Q: What does DFT-r2SCAN give for cleavage on the (101) plane of TiO2 (I41/amd) (anatase structure, cut between atomic planes 1.18 Å apart, with O outermost on both sides) (remark: on a k-mesh that may miss the band edges)?
A: The calculated band gap (at a rigid opening of 1.05 Å) is 2.33 eV, the calculated band gap (at a rigid opening of 1.4 Å) is 2.31 eV, the calculated band gap (at a rigid opening of 1.9 Å) is 2.29 eV, the calculated band gap (at a rigid opening of 2.6 Å) is 2.28 eV and the calculated band gap (at a rigid opening of 3.6 Å) is 2.27 eV.

Task: estimate the HSE06 on r²SCAN+rVV10 geometries result for a free-standing (100) slab of tetragonal (P42/nmc) Hf0.5Zr0.5O2 with 8 cation layers (indexing basis (a, b, c) = (3.6, 3.6, 5.2) Å, interleaved Hf and Zr planes, ε_∥ = -3% (biaxial), both faces bare) (remark: not checked against measurements; the film left that phase as it relaxed, and what it became depends on the search; the k-mesh can miss a band edge).
Answer: ionisation energy (mean of both faces) 6.80 eV and electron affinity (mean of both faces) 1.96 eV

Q: What does DD-RSH-CAM give for B_S in galena (lead sulfide) (remark: spin-orbit coupling matters here, and is left out; a charge may not be stable; this method missed its lab check)?
A: The transition level above valence band (+3/-3) is 0.40 eV and the transition level below conduction band (+3/-3) is 0.19 eV.

Task: estimate the r²SCAN+rVV10//rev-vdW-DF2 result for atomic I adsorbed on Ni-terminated δ-Ni2Si(100) (axes b < a < c) precovered with 22.9 Ni per nm² (surface cell area 1.05 nm²) (remark: the same calculation in rev-vdW-DF2 missed its lab check on clean surfaces; may include the slab's own magnetism).
Answer: adsorption energy (negative if bound) -3.45 eV and change in adsorption energy from the clean surface (positive if weaker) -0.21 eV

Task: estimate the r²SCAN+rVV10 result for Al-doped monoclinic Hf0.75Zr0.25O2 (P21/c) with Al on 12.5% of cation sites and charge-compensating vacancies on 3.12% of O sites (zero pressure, one Hf21Zr7Al4O62 SQS).
Answer: mean Bader charge of Hf 2.71 e

Task: estimate the r²SCAN+rVV10 result for a shorted capacitor of wurtzite ZnO (0001) between C-ended TiC(111) electrodes (8 cation planes thick, rock-salt TiC strained to fit the film, abrupt single-domain model, planes counted from the interface that the polarization points away from) (remark: not checked against measurements; the electrode is strained by up to 5.7%; an electrode reconstructed).
Answer: mean cation Bader charge in cation plane 1 1.24 e, mean cation Bader charge in cation plane 2 1.24 e, mean cation Bader charge in cation plane 3 1.25 e, mean cation Bader charge in cation plane 4 1.26 e, mean cation Bader charge in cation plane 5 1.26 e and mean cation Bader charge in cation plane 6 1.27 e

Task: estimate the r²SCAN+rVV10//rev-vdW-DF2 result for the reaction Ru(cymene)(chd)(g) + 5 CH3CH(CH3)OH(g) → Ru(s) + 5 CH3C(CH3)O(g) + 8 C2H4(g) (chd: 1,3-cyclohexadiene, cymene: p-cymene) (remark: this method missed its lab check, putting depositions too far uphill).
Answer: electronic reaction energy 7.35 eV, reaction free energy with each gas at 1 bar (200 °C) 0.37 eV, reaction free energy with each gas at 1 bar (300 °C) -0.90 eV and reaction free energy with each gas at 1 bar (400 °C) -2.17 eV

Task: estimate the spin-polarized r²SCAN+rVV10 on geometries relaxed without spin result for a shorted capacitor of polar (Pca21) Hf0.5Zr0.5O2 (001) on Ti-ended TiN(111) and under Ta-ended TaN(111) (8 cation planes thick, ordered alloy, rock-salt TiN and rock-salt TaN strained to fit the film, abrupt single-domain model, polarization counted from cubic fluorite, at the top electrode) (remark: the same calculation in r2SCAN+rVV10 missed its lab check; an electrode reconstructed; includes any change in the interface's bonding).
Answer: change in the electron barrier on polarization switching (pointing away from the electrode minus toward it) -0.81 eV

Q: What does DFT-HSE06 give for Si_O in magnesium aluminate spinel (remark: this charge state isn't settled)?
A: The distance from the Si atom to its nearest neighbour, Mg (charge 0) is 2.34 Å, the displacement of the Si atom from the lattice site (charge 0) is 0.60 Å, the distance from the Si atom to its nearest neighbour, Al (charge -1) is 2.30 Å, the displacement of the Si atom from the lattice site (charge -1) is 0.52 Å, the distance from the Si atom to its nearest neighbour, Al (charge -2) is 2.25 Å and the displacement of the Si atom from the lattice site (charge -2) is 0.47 Å.

Q: What does DFT-r2SCAN give for Mg on Sn's site in rutile SnO2 (P42/mnm) (net spin 2 μB at charge 0 and 1 μB at charge -1) (remark: the spin is unsure; a lower electronic state was found; depends on the cell's size; such barriers missed their lab check, and real ones can be far lower)?
A: The Marcus capture barrier (electron capture at charge 0) is 1.56 eV, the classical capture barrier from the configuration-coordinate curves (hole capture at charge -1) is 0.06 eV and the Marcus capture barrier (hole capture at charge -1) is 0.06 eV.

Task: estimate the rev-vdW-DF2 result for the band of the bend of OH bonded to Si (mixed with the Si-O stretch of OH bonded to Si; the lower in wavenumber of 2 such; one mode per cell) at the reacting site after the step O-H* + HfCl4 → O-HfCl3* + HCl on β-Si3N4(0001) with OH and NH coverages of 6.0 and 6.0 nm⁻² (cell area 1.5 nm²) (remark: not checked against measurements; the product may have lower forms).
Answer: infrared intensity (per cell, field normal to the surface) 25 km/mol

Q: What does optB88-vdW//rev-vdW-DF2 give for SiH3Cl* → SiH2Cl* + H* on Si-terminated IrSi(011) (b < a < c) with 5.1 F nm⁻² preadsorbed (surface cell area 1.57 nm²) (remark: not checked against measurements; it may split as it lands)?
A: The reaction energy (each species adsorbed separately) is -1.09 eV.

Q: What does optB88-vdW//rev-vdW-DF2 give for CH2* on Al/Rh-terminated RhAl(110) precovered with 5.9 Al(CH3)/nm² (surface cell area 1.01 nm²) (remark: the same calculation in rev-vdW-DF2 missed its lab check on clean surfaces)?
A: The formation energy (against CH4(g) and H2(g)) is 2.04 eV and the change in adsorption energy from the clean surface (positive if weaker) is 0.70 eV.

Q: What does HSE06 on r²SCAN geometries give for an O atom (bonded to 3 In; to 4 In without the defect; 2.47 Å from the defect) at an O vacancy holding two H (charge +2; as one H on metal and a hydroxyl; the missing O was bonded to 4 In; nearest metals In at 2.1 Å, In at 2.3 Å, In at 2.3 Å, In at 2.7 Å and Zn at 3.7 Å) in amorphous indium zinc oxide with an atomic In:Zn ratio of 2:1 (remark: such values missed their lab check; a learned potential made the glass)?
A: The quadrupole coupling C_Q of ¹⁷O is 5.47 MHz.

Q: What does r²SCAN on HSE06 geometries give for the B_Ga-Fe_Ga associate in gallium nitride (charge -1, spin 2, about C1 symmetry, nucleus: Ga with 4 N at 1.91 to 1.97 Å, 3.19 Å from the atom with the most spin) (remark: the isotropic part lacks core polarization; in a test radical the isotropic part was over 25% off the all-electron value)?
A: The isotropic ⁶⁹Ga hyperfine coupling a is 9.04 MHz and the axial ⁶⁹Ga hyperfine coupling b (A∥ = a + 2b) is 0.56 MHz.

Q: What does ωB97M-V/SMD//B3LYP-D4 give for the aqueous oxidation of the Si-Si bond of SiH2-SiH2 in the ring SiH2(SiH2)4 (a cluster model of amorphous silicon) by H2O2 (extra explicit H2O: 3, etchant: 1 M, path: alternative to the lowest found, mechanism: one-step oxidation) (remark: this method missed its lab check)?
A: The Gibbs energy barrier at 25 °C (largest rise from the reactants or any minimum reached first) is 138.9 kJ/mol.

Task: estimate the TASK on r²SCAN geometries result for ZnSe:As (F-43m, N_As = 6.9×10²⁰ cm⁻³, 3.12% of Se sites) (neutral dopants in a periodic supercell, undoped r2SCAN lattice parameters, without SOC) (remark: not checked against measurements).
Answer: share of the conduction band edge on As 1.3 % and spin splitting of the conduction band edge (minority minus majority) 0.002 eV

Task: estimate the r²SCAN+rVV10 result for the reaction O-H* + Si2Cl6 → O-Si(SiCl3)Cl2* + HCl (first ligand exchange; SiCl3 = trichlorosilyl) on Si(100)-(2×1), with one OH and one H on each dimer, and every OH on the same side of the row (1.18 nm² cell) (remark: its k-points omit Γ, so the gap may be too wide).
Answer: highest occupied level of the slab (before the step, relative to vacuum) -4.94 eV, lowest unoccupied level of the slab (before the step, relative to vacuum) -3.39 eV and highest occupied level of the slab (after the step, with any gaseous product gone, relative to vacuum) -5.18 eV

Task: estimate the rev-vdW-DF2 result for the surface reaction RuCl2(CO)3(ads) + H(ads) → RuCl(CO)3(ads) + HCl(ads) on Al/Ru-terminated RuAl(110) (remark: this method missed its lab check; the barrier may be too low, as DFT didn't follow the whole path; the saddle is mainly another motion than the bond's breaking).
Answer: activation barrier from the separately adsorbed reactants 1.53 eV

Task: estimate the HSE06 on r²SCAN geometries result for an O atom (bonded to 3 In; to 4 In without the defect; 3.31 Å from the defect) at interstitial H (charge -1; as a hydroxyl; nearest metals In at 2.6 Å, In at 2.6 Å, In at 2.9 Å, In at 3.2 Å and In at 3.5 Å) in amorphous indium gallium oxide with an atomic In:Ga ratio of 3:1 (remark: such values missed their lab check; a learned potential made the glass; metals trap two of the electrons, and in HSE06 such forms are almost never as stable as charge +1).
Answer: quadrupole coupling C_Q of ¹⁷O -5.24 MHz

Q: What does ωB97M-V/SMD//B3LYP-D4 give for aqueous H2O2/F⁻ oxidation of the Ge-Si bond in a Ge(SiH3)2(OH)-SiH3 cluster representing SiGe (multi-step oxidation pathway, 3 extra explicit waters, 1 mol L⁻¹ pre-associated etchant) (remark: this method missed its lab check; no saddle was found, so a constrained structure stands in for it)?
A: The electronic energy of the second transition state relative to the separated reactants (Ge-Si breaks) is -24.5 kJ/mol and the electronic energy of the third transition state relative to the separated reactants (Si-O forms and H transfer) is -22.7 kJ/mol.

Q: What does DFT-PBEsol give for an fcc Cu bicrystal with substitutional Ag at its Σ5 (310)[001] symmetric tilt boundary (1 Ag atom per 0.20 nm² of GB, loaded normal to the GB at 0 K, lateral dimensions fixed, 40-site bicrystal, minimum width 3.6 Å, GB spacing 12 Å, strain relative to the clean bicrystal length, tension positive)?
A: The normal stress (at 18% strain) is 17.9 GPa and the normal stress (at 18.75% strain) is 17.8 GPa.

Task: estimate the rev-vdW-DF2 result for the reaction Al(CH3)2ClI* → Al(CH3)ClI* + CH3* on Al/Cu-terminated θ-CuAl2(101) (remark: this method missed its lab check; an earlier saddle may be higher).
Answer: activation barrier from the adsorbed reactant 0.77 eV

Q: What does HISS give for an O vacancy with added 2 H near the interface of amorphous HfO2 on amorphous InGa3Zn2O8 (1.4 Å into the amorphous InGa3Zn2O8 from interface 1) (remark: one site in one model; includes a wider rearrangement of the stack; a lower structure may be missing; the passivant doesn't stay bonded at the defect; not checked against measurements)?
A: The binding energy (positive if bound) relative to 2 free H atoms (charge +2 before and after) is 4.33 eV, the binding energy (positive if bound) relative to 2 free H atoms (Fermi level at mid-gap of amorphous InGa3Zn2O8) is 8.40 eV and the binding energy (positive if bound) relative to 2 free H atoms (Fermi level at the CBM of amorphous InGa3Zn2O8) is 4.59 eV.